Computed values

[DFT-r2SCAN] rock-salt NdS: electronic DOS in a window of about ±0.2 eV centered on the Fermi energy = 1.353 states/eV per atom, avg. Fermi velocity v_F = 2.002 10⁵ m/s, spin polarization near the Fermi level = 77.53 %, maximum local spin moment = 2.996 Bohr magnetons
[DFT-PBEsol] ordered Ta0.5Nb0.5Al3 (space group No. 12), +3.6% biaxial strain in the (001) plane: electronic DOS in a window of about ±0.4 eV centered on the Fermi energy = 0.205 states/eV per atom, strain-induced change in total energy = 33.27 meV per atom, ⟨σ_∥⟩ (tension positive) = 9.034 GPa